{"compound": "AgScGeS4", "space_group": "I-4", "method": "PET-OMAD-S (machine-learned potential)", "formation energy [eV per atom]": -0.76}
{"compound": "tetragonal Mg2CdHgTe4", "space_group": "I-4", "method": "DFT (PBEsol)", "volume [Å³ per atom]": 33.8}
{"compound": "Ca6SeTe2S3", "space_group": "C2", "method": "PET-OMAD-S (machine-learned potential)", "shear modulus (Hill average) [GPa]": 32.42, "Young's modulus (Hill average) [GPa]": 79.82, "highest zone-centre vibration of the computed cell [cm⁻¹]": 259.6, "energy of mixing from Ca6SeTe5 and Ca6SeS5 in the C2/m structure [meV/atom]": 42.53, "Poisson's ratio (Hill average)": 0.231, "longitudinal speed of sound in a polycrystal [km/s]": 5.067}
{"compound": "tetragonal LaLu3Co4Si4", "space_group": "I4mm", "method": "DFT (PBEsol)", "formation energy [eV per atom]": -0.76}
{"compound": "monoclinic MgCd2ZnTe4", "space_group": "Cm", "method": "DFT (PBEsol)", "electron effective mass [electron masses]": 0.09}
{"compound": "trigonal Ni2Sn3", "space_group": "P-3m1", "method": "DFT-LDA", "calculated band gap [eV]": 0.00}
{"compound": "hexagonal AgInSn", "space_group": "P63mc", "method": "HSE06 hybrid DFT", "density of states within about 0.2 eV of the Fermi level [states/eV per atom]": 0.412}
{"compound": "tetragonal Nb2Ru", "space_group": "I4/mcm", "method": "r²SCAN+SOC", "density of states within about 0.2 eV of the Fermi level [states/eV per atom]": 0.972}
{"compound": "trigonal KAsS2", "space_group": "P-3m1", "method": "DFT (PBEsol)", "lowest optical phonon at the zone centre (negative if imaginary) [cm⁻¹]": 46.03, "mean electronic relative permittivity": 10.15, "long-wavelength refractive index (mean over directions)": 3.186}
{"compound": "trigonal IrRh5Ni3", "space_group": "P31m", "method": "AM05", "density of states within about 0.2 eV of the Fermi level [states/eV per atom]": 1.546, "spin polarisation near the Fermi level [%]": -11.62, "largest spin moment on one atom [μB]": 0.346}
{"compound": "tetragonal Ag2ZnPbS4", "space_group": "I-4", "method": "PET-OMat-S (machine-learned potential)", "volume [Å³ per atom]": 24.3}
{"compound": "hexagonal K2ZrH6", "space_group": "P-62m", "method": "DFT (PBEsol)", "bulk modulus [GPa]": 38}
{"compound": "trigonal In2B4P3Sb3", "space_group": "P3m1", "method": "TPSS", "remark": "doubtful: it includes the strain energy of another functional's geometry", "formation energy [eV per atom]": 0.23}
{"compound": "cubic Y3SiC", "space_group": "Pm-3m", "method": "OFR2", "density of states within about 0.2 eV of the Fermi level [states/eV per atom]": 0.425}
{"compound": "RbAgPtF6", "space_group": "P312", "method": "DFT (PBEsol)", "volume [Å³ per atom]": 19.2}
{"compound": "orthorhombic Mo2TaNbC4", "space_group": "Pmmm", "method": "HSE06 hybrid DFT", "volume [Å³ per atom]": 10.6}